Simulation summary

Within DFT (r2SCAN), interstitial H near the interface of SiO2 on 4H-SiC(1-100) (5.6 Å into the amorphous SiO2 from interface 2, bonded to 1 O at charge +1, bonded to 1 O at charge -1) (remark: one site in one model; includes a wider rearrangement of the stack; its rebonding leaves an atom further out short of a bond; involves a charge that breaks a bond of the interface's own; the H stays a proton, with its electrons on the stack's own atoms; not converged with the cell's size; its depth differs with its charge; the same calculation in HSE06 missed its lab check) is found to have a thermodynamic transition level ε(+1/-1) relative to the 4H-SiC valence band maximum of 0.74 eV.